Compound  Symmetry  Case  Functional  Remark  Result
m-hafnia  -  point defect Br_O, 3-coordinate O site, mean O–Hf bond length 2.08 Å, spin-only moments 1 μB (charge 0) and 0 μB (charge -1)  HSE06 + one-dimensional multiphonon theory  near or past the s-wave limit, so it only shows fast capture; such values missed their lab check badly, and real capture can be far faster  direct multiphonon-emission cross section for conduction-band electron capture at 300 K, q = 0 1.1e-14 cm²; direct multiphonon-emission cross section for conduction-band electron capture at 150 K, q = 0 1.2e-14 cm²; direct multiphonon-emission cross section for conduction-band electron capture at 450 K, q = 0 1.1e-14 cm²; C_n (300 K, direct multiphonon capture, defect charge q = 0 before capture) 1e-07 cm³/s; activation energy of the electron capture cross-section near 300 K, charge state 0 0.00 eV
beta-silicon nitride  -  point defect Re_Si, N↑ − N↓ equivalent to 2 μB at q = +1 and 1 μB at q = 0  r2SCAN + one-dimensional multiphonon theory with HSE06 coupling  other routes probably dominate; such values missed their lab check badly, and real capture can be far faster  direct non-radiative multiphonon capture cross-section for holes at 300 K, defect initially in charge state 0 2.3e-19 cm²
hexagonal gallium(III) nitride  -  point defect Sb_Ga, N↑ − N↓ equivalent to 0 μB at q = +2 and 1 μB at q = +1  r2SCAN + one-dimensional multiphonon theory with HSE06 coupling  other routes probably dominate; such values missed their lab check badly, and real capture can be far faster  direct non-radiative multiphonon capture cross-section for holes at 300 K, defect initially in charge state +1 5.9e-24 cm²
4H-silicon carbide  P6₃mc, hexagonal  point defect Be_C, C(k) site, total magnetization 1 μ_B (q = +3) and 0 μ_B (q = +2)  HSE06 + one-dimensional multiphonon theory  it has rearranged away from the named sites; the repulsion is overstated; such values missed their lab check badly, and real capture can be far faster  direct non-radiative multiphonon capture cross-section for holes at 300 K, defect initially in charge state +2 2.1e-19 cm²; direct non-radiative multiphonon capture cross-section for holes at 150 K, defect initially in charge state +2 8.2e-21 cm²; direct non-radiative multiphonon capture cross-section for holes at 450 K, defect initially in charge state +2 9.1e-19 cm²; hole capture coefficient C_p at 300 K by direct multiphonon capture, initial charge state +2 1.9e-12 cm³/s; activation energy of the hole capture cross section near 300 K for charge state +2 0.10 eV